DFT results

formula; symmetry; system; method; result
Ni0.254Ir0.746; Fm-3m; random alloy; r2SCAN; "mean magnitude of m_s(Ir) inside atomic spheres 0.14 μ_B; mean magnitude of m_s(Ni) inside atomic spheres 0.66 μ_B"
Co2Mn0.25Ti0.75Sn; Fm-3m; randomly substituted solid solution; r2SCAN; "mean magnitude of m_s(Co) inside atomic spheres 1.18 μ_B; mean magnitude of m_s(Ti) inside atomic spheres 0.29 μ_B; mean magnitude of m_s(Mn) inside atomic spheres 3.61 μ_B"
Sr2V0.625Ti0.375O4; I4/mmm; randomly substituted solid solution; r2SCAN+U; mean magnitude of m_s(V) inside atomic spheres 0.77 μ_B
LaYxPd1−xO3 (x = 0.25); Pnma; randomly substituted solid solution; r2SCAN; mean magnitude of m_s(Pd) inside atomic spheres 0.20 μ_B
Cd0.875Fe0.125Se; P63mc; random alloy; r2SCAN+rVV10; mean magnitude of m_s(Fe) inside atomic spheres 3.37 μ_B
GdTixSc1−xO3 (x = 0.25); Pnma; randomly substituted solid solution; r2SCAN+U; "mean magnitude of m_s(Gd) inside atomic spheres 6.84 μ_B; mean magnitude of m_s(Ti) inside atomic spheres 0.66 μ_B"
MnPd1−xNix (x = 0.25); P4/mmm; randomly substituted solid solution; r2SCAN; mean magnitude of m_s(Mn) inside atomic spheres 4.00 μ_B